Simulation summary

According to PBEsol ΔSCF on r²SCAN+rVV10 geometries, a surface Zn atom (bonded to 3 O, and to O of the adsorbate; 1.5 Å below the adsorbate-free surface's top heavy atom) beside the adsorbed product of the step O-ZnMe* + H2O → O-Zn(OH)* + CH4 (earlier: ZnMe2 binds at O-H and loses Me as CH4) on hydroxylated wurtzite ZnO(0001), with 5.6 bridging OH per nm² (coverage 0.92 per nm²) (remark: its lab check passed, but had no case like this; the slab has an unscreened polarization field; the slab's own field lowers the top's lines by roughly 0.2 eV against the substrate's; the product may have lower forms) has a core-level Zn 2p3/2 binding-energy shift (relative to the substrate's own line) of 0.01 eV.